Be₆SiCl₄F₁₂ [I4̄3m, no. 217], (110) face by DFT-r2SCAN -> surface energy σ 0.40 J m⁻²
PtHfS4 [P-3m1], (10-16) surface by r2SCAN+rVV10 -> surface energy σ 0.67 J m⁻²
NiCuGe₂ [Pmma, no. 51], (013) face, spin polarisation off by DFT-r2SCAN (remark: perhaps lowered by a distortion) -> surface energy σ 1.05 J m⁻²
Ti₄(CN₂)N₄ [Immm, no. 71], (101) face by DFT-r2SCAN -> surface energy σ 0.85 J m⁻²
CrRhO₃ [R3̄, no. 148], (011̄2) face by r2SCAN+U -> surface energy σ 1.63 J m⁻²
MnRhGe [Pnma, no. 62], (101) face by DFT-r2SCAN -> surface energy σ 1.41 J m⁻²
CaMgSnSiP₄ [Pc, no. 7], (010) face by DFT-r2SCAN -> surface energy σ 0.63 J m⁻²
BaSrI₄ [P2₁2₁2₁, no. 19], (211) face by r2SCAN+rVV10 -> surface energy σ 0.26 J m⁻²
rock-salt LiF, (100) face by r2SCAN+rVV10 -> surface energy σ 0.54 J m⁻² [experiment: surface energy = 0.34 J/m² ((100) face, 298 K)]
AlNbO3 [P-6m2], (10-13) surface by DFT-r2SCAN (remark: may be polar) -> surface energy σ 1.91 J m⁻²
GeSi₃ [P3̄m1, no. 164], (011̄1) face by DFT-r2SCAN -> surface energy σ 1.31 J m⁻²
CuTcO₄ [P3₁21, no. 152], (011̄1) face by r2SCAN+U+rVV10 -> surface energy σ 0.31 J m⁻²
Nb3S2 [I4/mmm], (001) surface by r2SCAN+D4 -> surface energy σ 0.22 J m⁻²
In2Ge2O7 [Fd-3m], (110) surface by DFT-r2SCAN (remark: may be polar) -> surface energy σ 1.66 J m⁻²
Mn₃Co₈Si₅ [Pm3̄m, no. 221], (210) face by DFT-r2SCAN -> surface energy σ 2.51 J m⁻²
Al2O3 [R-3], (21-34) surface by DFT-r2SCAN -> surface energy σ 1.66 J m⁻² [experiment: Al2O3 (phase not stated): mean surface energy = 0.905 J/m² (face)]